Calculated properties

anatase TiO2, (101) film at 0% biaxial strain, space group I41/amd | r2SCAN+rVV10 (remark: not checked against measurements) | deformation energy vs. the unstressed lattice 0.0 meV per formula unit | average in-plane normal stress (positive in tension) 0.0 GPa
TiC (space group Fm-3m), W migration by the vacancy mechanism, on Ti's site, paired with a vacancy of Ti | PBEsol on r2SCAN geometries (remark: not checked against measurements; a lower, disordered structure isn't counted) | solute–vacancy binding energy (positive = attractive) -0.16 eV